First-principles data

With SCAN, we obtain for cubic V3Se (Pm-3n, #223) an electronic DOS in a window of about ±0.4 eV centered on the Fermi energy of 0.578 states/eV per atom.
With MGGAC, we obtain for a neutral Au vacancy in Li7AuN2 (Cmmm) (40-atom cell) (remark: doubtful: the moment doesn't fit the electron count, so bands are partly filled on this k-mesh) a theoretical widest band gap in the vicinity of the Fermi level of 0.521 eV and a theoretical energy gap between occupied and unoccupied states of 0.000 eV.
Calculations on orthorhombic AlInAs2 (Amm2, #38) with PBEsol yield an electronic DOS in a window of about ±0.4 eV centered on the Fermi energy of 0.332 states/eV per atom.
With AM05, we obtain for the (100) surface plane of tetragonal PdKCsH4 (I-4m2, #119) (film thickness 15.2 Å) an ionization potential (IP) of 4.08 eV.
With BEEF-vdW, we obtain for a neutral arsenic monovacancy (V_As) (site 2 of 3) in orthorhombic In4PAs3 (Pmn2_1, #31) (cell size N_atoms = 32) a theoretical energy gap between occupied and unoccupied states of 0.000 eV.
With HSE06, we obtain for neutral helium in an interstitial position (He_i) in cubic TiMnF6 (Fm-3m, #225) (cell size N_atoms = 32) a theoretical widest band gap in the vicinity of the Fermi level of 3.628 eV, a theoretical energy gap between occupied and unoccupied states of 3.628 eV, a total spin magnetic moment of the cell of 20 μB and a largest local spin magnetic moment μ_spin of 4.648 μB.
With PBEsol+DMFT, we obtain for the (100) surface plane of tetragonal AlFe5Mn2 (I4/mmm, #139) (film thickness 3.9 Å) a maximum PM-phase persistent d-shell moment of 2.296 μB and a highest instantaneous on-site magnetic moment of the d electrons of 2.929 μB.
Calculations on tetragonal Al6AuLa (P4/mmm, #123) with PET-OMAD-S (machine-learned potential) yield an incompressibility of 77 GPa.
With PBEsol, we obtain for monoclinic AlIn2As2Sb (Cm, #8) an incompressibility of 55 GPa.
Calculations on a neutral Ni interstitial in SrMg11Ni (P-1) (26-atom cell, from the pure elements) with vdW-DF2 yield an energy of formation of -0.28 eV.
Calculations on Al substituting for V in VOF2 (Cc) (1 in 8) with PBEsol yield a total spin magnetic moment of the cell of 6 μB and a largest local spin magnetic moment μ_spin of 0.749 μB.
Calculations on a neutral H interstitial in CrAl8 (I4/mmm) (27-atom cell, Cr-rich) with MACE-MPA-0 (machine-learned potential) yield an energy of formation of 0.65 eV.